Computed values

hydrogen occupying interstitial sites at the (111) twin boundary of MnP-structured NiSi, boundary loaded with 0.88 solute atoms per nm² by r2SCAN (remark: not checked against measurements) → E_seg (best site, relative to the matching site in bulk NiSi, negative if bound) -0.81 eV